{"compound": "Ca2AuO2Cl", "space_group": "R-3m", "system": "on the lattice of Ca2AuO2Br", "method": "v2-sregTM", "theoretical band-gap energy [eV]": 3.09}
{"compound": "Ta2BaAs2O11", "space_group": "R-3m, no. 166", "system": "under biaxial strain of -1.2% in the (11-20) plane", "method": "GW (G₀W₀@HSE06)", "theoretical band-gap energy [eV]": 5.25}
{"compound": "MoHf2SiC4", "space_group": "P3m1, no. 156", "method": "GGA-PBEsol", "theoretical band-gap energy [eV]": 0.00}
{"compound": "Al2InNP2", "space_group": "P3m1, no. 156", "method": "MN15-L", "theoretical band-gap energy [eV]": 0.43}
{"compound": "MgOCl", "space_group": "C2/m, no. 12", "method": "HSE06+D3", "theoretical band-gap energy [eV]": 4.86}
{"compound": "Ni5V", "space_group": "C2/m, no. 12", "method": "HSE", "theoretical band-gap energy [eV]": 0.00}
{"compound": "RuWN", "space_group": "P2/m, no. 10", "method": "HSE", "theoretical band-gap energy [eV]": 0.00}
{"compound": "V2Ti", "space_group": "Fd-3m, no. 227", "method": "HSE", "theoretical band-gap energy [eV]": 0.00}
{"compound": "In3BP4", "space_group": "Pmm2, no. 25", "method": "HSE12s", "theoretical band-gap energy [eV]": 1.07}
{"compound": "AgIrSc2", "space_group": "P4/mmm, no. 123", "method": "HSEsol+SOC", "theoretical band-gap energy [eV]": 0.00}
{"compound": "Bi2Ti4Sb5As", "space_group": "Amm2, no. 38", "system": "+2.4% biaxial (010) strain at constant perpendicular cell length", "method": "DFT-LDA", "theoretical band-gap energy [eV]": 0.00}
{"compound": "Sr3Ba3As4P2", "space_group": "P-62m, no. 189", "method": "HSE", "theoretical band-gap energy [eV]": 0.96}
{"compound": "PtSe6Br2", "space_group": "P-1, no. 2", "method": "rVV10", "theoretical band-gap energy [eV]": 0.68}
{"compound": "Pb5S4Se", "space_group": "R3m, no. 160", "system": "using the Hg5S4Se cell parameters", "method": "HSE", "theoretical band-gap energy [eV]": 0.53}
{"compound": "NaNbO3 (sodium niobate)", "space_group": "R3m, no. 160", "method": "HISS", "theoretical band-gap energy [eV]": 4.48, "expt.": "NaNbO3 (Pbcm): band gap 3.4 eV (photoconductivity)"}
{"compound": "Li2GaScO4", "space_group": "I-4", "method": "HSEsol", "theoretical band-gap energy [eV]": 5.95}